Calculated properties

formula; symmetry; functional; remark; mean distance from the P site to its first shell of neighbours [Å]
FePtP6; No. 12; r2SCAN; -; 2.294
Ga4AlBP4Sb2; Cm; r2SCAN; -; 2.280
BaCaMn4P4; No. 6; PBEsol; doubtful; 2.348
C6Cl2P2S4; No. 14; r²SCAN+D3(BJ); -; 1.735
Ba2BiPO2Te3; Cm; r2SCAN; -; 1.561
SbP3Se6; No. 11; r²SCAN+D3(BJ); -; 2.607
BaSrMgGa2P4; Cm; r2SCAN; -; 2.477
C10H4P2S2; No. 14; r²SCAN+D3(BJ); -; 1.553
P3Te2S2; No. 12; PBEsol; doubtful: a label or description may not fit the structure that was computed; 2.580
Pt2PN3; No. 4; r2SCAN; -; 1.631
Bi4P4Se8TeS3; No. 6; rev-vdW-DF2; -; 2.721